Within RPBE, the (010) surface of TiGeO4 in Cmmm (12.9 Å film) (remark: doubtful: it includes the strain energy of another functional's geometry) is found to have a surface energy of 0.49 J/m².

Within PET-OMAD-S (machine-learned potential), the (010) face of monoclinic Cu$_2$SnS$_3$ (11.6 Å thick) is found to have a surface energy of 0.45 J/m².

The (11$\bar{2}$0) face of InGa$_2$ScN$_4$ in P3m1 (8.4 Å thick) was studied in DFT-PBEsol, where its surface energy equals 1.40 J/m².

Within SevenNet-0 (machine-learned potential), the (10$\bar{1}$0) face of ScInGa$_2$O$_6$ in P$\bar{3}$m1 (8.6 Å thick) is found to have a surface energy of 0.86 J/m².

Within SevenNet-l3i5 (machine-learned potential), the (001) face of HfZrO$_4$ in P2$_1$/m (14.3 Å thick) (remark: doubtful: the cells may differ in a second way, such as a distortion that only some of them made, so their differences needn't come from the stated change) is found to have a surface energy of 0.95 J/m².

Within DFT-r2SCAN, the (001) face of rock-salt ScN in Fm$\bar{3}$m (6.8 Å thick) is found to have a surface energy of 1.38 J/m².

Within DFT (LDA), the (11$\bar{2}$0) face of TiMoN$_2$ in P$\bar{6}$m2 (7.1 Å thick) is found to have a surface energy of 2.68 J/m².

The (0001) face of ilmenite-type ZnSnO$_3$ (18.7 Å thick) was studied in DFT-PBEsol, where its surface energy equals 0.45 J/m².

The (010) face of LaSbO$_4$ in Pbcn (6.5 Å thick) was studied in DFT-PBE (remark: doubtful: it includes the strain energy of another functional's geometry), where its surface energy equals 0.90 J/m².

Within DFT (LDA), the (11-20) surface of In2Ga2PAs3 in R3m (4.1 Å film) is found to have a surface energy of 0.56 J/m².

Within DFT-r2SCAN, the (11$\bar{2}$0) face of Li$_4$NCl in R$\bar{3}$m (5.4 Å thick) (remark: doubtful: it includes the strain energy of another functional's geometry) is found to have a surface energy of 0.59 J/m².

The (001) face of Sc$_2$AlN$_3$ in I4/mmm (13.1 Å thick) was studied in DFT-PBE, where its surface energy equals 0.89 J/m².

Within DFT-r2SCAN, the (110) surface of rock-salt TaC in Fm-3m (7.8 Å film) is found to have a surface energy of 3.50 J/m². In the lab, TaC (phase not stated) shows a mean surface energy of 1.29 J/m² (1373 K).

Within DFT-PBE, the (11$\bar{2}$0) face of CdCuS$_2$ in P3m1 (3.8 Å thick) (remark: doubtful: it includes the strain energy of another functional's geometry) is found to have a surface energy of 0.28 J/m².

The (110) face of CrB$_4$ in Immm (7.2 Å thick) was studied in BLYP (remark: doubtful: it includes the strain energy of another functional's geometry), where its surface energy equals 1.69 J/m².

Within DFT (LDA), the (110) face of LaLuN$_2$ in P4/mmm (7.5 Å thick) is found to have a surface energy of 0.72 J/m².

The (100) face of stishovite (SiO$_2$) (6.4 Å thick) was studied in optB88-vdW, where its surface energy equals 1.61 J/m². As measured, SiO2 (phase not stated) has a mean surface energy of 0.307 J/m² (silica).

Within SevenNet-l3i5 (machine-learned potential), the (010) face of M'-YTaO$_4$ in P2/c (16.3 Å thick) is found to have a surface energy of 0.59 J/m².

The (001) face of Rh (5.7 Å thick) was studied in PW91 (remark: doubtful: it includes the strain energy of another functional's geometry), where its surface energy equals 2.26 J/m².

Within DFT-r2SCAN, the (11$\bar{2}$0) face of LaTiAl$_4$ in P6/mmm (8.9 Å thick) is found to have a surface energy of 1.13 J/m².

The (001) surface of MnP-type NiSi in Pnma (11.2 Å film) was studied in DFT-PBEsol (remark: doubtful: it includes the strain energy of another functional's geometry), where its surface energy equals 2.18 J/m².

Within PET-OMat-S (machine-learned potential), the (10$\bar{1}$0) face of AlCu in R$\bar{3}$m (6.4 Å thick) is found to have a surface energy of 1.05 J/m².

The (010) face of AuCuSn$_2$ in Pnnm (3.6 Å thick) was studied in WC (remark: doubtful: it includes the strain energy of another functional's geometry), where its surface energy equals 0.83 J/m².

Within PET-OMat-S (machine-learned potential), the (11$\bar{2}$0) face of B$_3$BiAsSb in P3m1 (5.5 Å thick) is found to have a surface energy of 0.89 J/m².